| Compound | Space group | Case | Method | Remark | Result | experiment |
|---|---|---|---|---|---|---|
| CdFe3N4 | Pc | - | DFT (PBEsol) | doubtful | β of the conventional cell 109.2 °; mean distance from the Cd site to its 4 nearest neighbours 2.186 Å | - |
| ScMnBr5 | C2/c | - | hybrid DFT (HSE06) | - | volume 34 Å³/atom | - |
| Be6CdHgS8 | F-43m | - | hybrid DFT (HSE06) | - | lattice constant a 10.26 Å; density 3.837 g/cm³; mean distance to the nearest neighbour 2.193 Å | - |
| Sn2BiAsSe5 | Cmc21 | - | hybrid DFT (HSE06) | - | calculated band gap 0.0 eV | - |
| TiTa2Ge2 | P4/mbm | - | DFT (PBEsol) | - | density of states within about 0.2 eV of the Fermi level 0.341 states/eV per atom | - |
| cotunnite HfO2 | Pnma | +2% uniaxial strain along [010] | DFT (r2SCAN) | - | median energy of the optical transitions 9.436 eV; energy relative to the unstrained cell 3.366 meV/atom; uniaxial stress, positive in tension 5.631 GPa | - |
| Se | P21 | - | rev-vdW-DF2 | - | shear modulus (Hill average) 11.00 GPa; Young's modulus (Hill average) 26.41 GPa; Poisson's ratio (Hill average) 0.201 | Se (amorphous): Young's modulus = 10 GPa, Poisson's ratio = 0.33; Se (gray, P3121): shear modulus = 6.46 GPa |
| YBiC3N6 | Cm | - | DFT (r2SCAN) | - | density 4.730 g/cm³; mean distance to the nearest neighbour 1.436 Å; lattice constant a 14.60 Å; lattice constant b 3.840 Å; lattice constant c 5.264 Å; β of the conventional cell 96.11 ° | - |
| TaNb6WC4 | P3m1 | - | OFR2 | doubtful: it includes the strain energy of another functional's geometry | formation energy -0.6 eV/atom | - |
| Cd3Zn2SSe4 | R3m | - | MACE-MPA-0 (machine-learned potential) | - | bulk modulus 47 GPa | - |
| Sc2Ge2O7 | C2/m | at 9 GPa | GLLB-SC | - | hole mass (harmonic mean over directions) 2.218 m_e | - |
| I2Br | C2 | +1% uniaxial strain along [100], other dimensions held | r²SCAN+D3(BJ) | doubtful | hole mass (harmonic mean over directions) 0.977 m_e | - |
| C26H34N4 | P-1 | at 3 GPa | r²SCAN+rVV10 | - | hole mass (harmonic mean over directions) 1.242 m_e | - |
| Ni3Se4 | Fd-3m | +0.5% biaxial strain in the (001) plane | PBEsol+DMFT | - | largest lasting moment of a d shell in the paramagnet 0.124 μB; largest instantaneous moment of a d shell 1.093 μB; mass enhancement of the quasiparticles 1.298 | - |
| Cr3Sn | Pm-3n | - | DFT (r2SCAN) | doubtful | elastic constant C12 150.9 GPa | - |
| Pb5CdS3Te3 | P3m1 | - | GW (G₀W₀@r²SCAN) | - | calculated band gap 0.7 eV | - |
| SrAu3Ga | P4/nmm | - | SevenNet-0 (machine-learned potential) | - | bulk modulus 57 GPa | - |
| KNaNb2Se6 | Cmm2 | - | DFT (PBEsol) | - | bulk modulus 31 GPa | - |
| Sc4Pt3Zn | P4/mmm | -0.8% biaxial strain in the (001) plane | PET-OMat-S (machine-learned potential) | - | volume 18 Å³/atom | - |
| Zn2AlPN4 | I-4 | - | DFT (PBEsol) | - | electron effective mass 0.35 m_e | - |
| In3Ga2As3Sb2 | I-4m2 | -0.8% uniaxial strain along [100] | DFT (r2SCAN) | - | lattice constant c 30.78 Å; density 5.534 g/cm³; mean distance to the nearest neighbour 2.610 Å; shortest distance from Ga to its first shell of neighbours 2.534 Å; longest distance from Ga to its first shell of neighbours 2.642 Å | - |
| Ti6ZnSn | P4/mmm | -3% uniaxial strain along [001] | vdW-DF3-opt1 | - | density of states within about 0.4 eV of the Fermi level 1.351 states/eV per atom | - |
| Pt2Ni3IrAl6 | Amm2 | - | DFT (r2SCAN) | - | density 9.850 g/cm³; mean distance to the nearest neighbour 2.526 Å; lattice constant a 2.933 Å; lattice constant b 5.821 Å; lattice constant c 18.17 Å; mean distance from the Ir site to its 14 nearest neighbours 2.734 Å | - |
| Ba2ScC4 | I4/mmm | - | SevenNet-l3i5 (machine-learned potential) | - | volume 21 Å³/atom | - |
| CoMn | P3m1 | -1.2% biaxial strain in the (10-10) plane | MEAM (force field) | - | energy relative to the unstrained cell 2.763 meV/atom; mean in-plane stress, positive in tension -3.234 GPa | - |
| Mg2Cd3S3Te2 | R3m | - | revTPSS | - | calculated smallest direct gap 0.362 eV | - |
| Y5LiIn4 | P4/mmm | at 1 GPa | DFT (r2SCAN) | - | density of states within about 0.2 eV of the Fermi level 0.621 states/eV per atom | - |
| PbGe2Si5 | Pmm2 | at 2 GPa | DFT (PBEsol) | - | reflectance at 589 nm 47.12 %; refractive index at 589 nm 5.081; refractive index at 193 nm 0.738; extinction coefficient at 193 nm 2.532 | - |
| La2SiO5 | C2/c | +3% biaxial strain in the (001) plane, other dimensions held | r²SCAN+SOC | doubtful | hole mass (harmonic mean over directions) 2.556 m_e | - |
| Rb2AgRhF6 | Fm-3m | - | TASK | - | calculated band gap 2.2 eV | - |
| WAu8 | I4/mmm | - | DFT (r2SCAN) | - | density of states within about 0.2 eV of the Fermi level 0.504 states/eV per atom | - |
| WNi7 | P-6m2 | +3% uniaxial strain along [1-100] | SOGGA11 | - | density of states within about 0.2 eV of the Fermi level 1.277 states/eV per atom; energy relative to the unstrained cell 7.092 meV/atom; uniaxial stress, positive in tension 6.028 GPa | - |